Formula	System	Method	Remark	Average F–Ti ICOHP of added F bonded to 1 Ti [eV]	ICOBI_avg (F–Ti) for added F with 1 F–Ti bonds
initially bare anatase TiO2(101), after replacing 7.8 O per nm² by 2 F each	1.16 nm² cell	r2SCAN+rVV10	a rebuilt layer, which a real surface needn't reach; from a provisional projection	-6.50	0.99